beta-LiAg (Pm-3m, no. 221) by DFT (r2SCAN) (remark: doubtful) → electronic density of states near the Fermi level (within about 0.4 eV) 0.249 states/eV per atom
Ga3As2Sb (Cm), neutral Sb-on-As antisite (site 1 of 4), 36-atom cell by DFT (r2SCAN) → average outward movement of the atoms coordinating the defect site 0.131 Å, displacement d<sub>max</sub> of the most displaced host atom 0.151 Å
Ca1 F4 Zn1 (C2/c, no. 15) by PBE0@PBE → calculated max. energy gap near E<sub>F</sub> 8.594 eV, calculated gap between the highest occupied and lowest unoccupied levels 8.594 eV
hexagonal gallium telluride, two-dimensional structure, 1L nanosheet by PBE+D3(BJ) → energy of cleavage 0.31 J m⁻²
Ag1 Au1 Cu1 Sn1 (F-43m, no. 216) by DFT (r2SCAN) → volume 17.6 Å3/atom
ordered BiSbSe<sub>1.5</sub>S<sub>0.5</sub>Te (Pm, no. 6), two-dimensional structure, 1L nanosheet by HSE06+D3(BJ) (remark: doubtful) → E<sub>vac</sub> − E<sub>VBM</sub> 6.01 eV
3R-NbSe2 (R3m) by PET-MAD-S 1.6 (machine-learned potential) (remark: doubtful: it includes the strain energy of another functional's geometry) → E<sub>f</sub> -0.97 eV atom⁻¹
HfC (hafnium carbide) (I4/mmm, no. 139), C-site N, 12.5% N-doped, under +1% (001) epitaxial strain by DFT-PBEsol → cell parameter a 3.289 Å, unit-cell edge length c 4.569 Å, average of the 6 shortest interatomic distances from the doping site 2.318 Å, volume change per atom -0.370 %
3C-gallium phosphide (1 1 0), 3.8 Å thick by DFT-PBEsol → surface energy per unit area 0.70 J m⁻²; vs measured: surface energy = 0.94 J/m² ((110) face, fracture energy, fracture experiments)
N1 Nb1 O1 (1 1 0) (I4<sub>1</sub>md, no. 109), 5.6 Å thick by LAK → E<sub>vac</sub> − E<sub>VBM</sub> 6.64 eV
ordered Al<sub>0.25</sub>Ga<sub>0.75</sub>P (P-43m, no. 215) by DFT-PBE → density 3.584 g/cc, mean nearest-neighbour (NN) spacing 2.381 Å, cell parameter a 5.505 Å, average distance between Ga and its 4 nearest neighbours 2.385 Å, average distance between Al and its 4 nearest neighbours 2.378 Å
N3 Ta1 W2 (P-6m2, no. 187), neutral Ta on the W site, 24-atom simulation cell, with respect to the elemental phases by DFT (r2SCAN) (remark: doubtful: it includes the strain energy of another functional's geometry) → defect formation energy -2.55 eV